When Ag(111)/corundum-type Al2O3(0001) is calculated with r2SCAN+rVV10 (remark: this method failed a lab check: a work of adhesion's change between two substrates), the work of separation is 0.91 J/m^2, the interfacial work of adhesion (bounded above by 2γ of the metal) is 0.91 J/m^2 and the wetting angle is 105 degrees. In experiments on Ag on Al2O3 (a-Al2O3), the work of adhesion is 0.323 J/m² (liquid metal). When P63/mcm Ti5Si3(10-10) grown on P3221 SiO2(10-10) is calculated with r2SCAN+rVV10, the minimum atom–atom distance between film and substrate is 1.94 angstrom and the interfacial dipole is -1.32 eV.